Formula; Functional; Remark; S(TS) − S(separated reactants) at 298 K and 1 bar on the singlet spin surface [J/(mol K)]; Change in zero-point energy on going from the free reactants to the singlet transition state [kJ mol⁻¹]
the gas-phase protolysis RuCl4 + HN(CH3)2 → Ru(N(CH3)2)Cl3 + HCl; ωB97X-D3(BJ); a ground state's spin is unsure; -166.6; -7.8